Simulation summary

Cu6SnWSe4S4 (space group Imm2), +2.4% biaxial strain in the (010) plane, other dimensions held
functional: GGA-PBEsol
strain energy per atom: 9.771 meV/atom
mean in-plane normal stress in the tension-positive convention: 3.018 GPa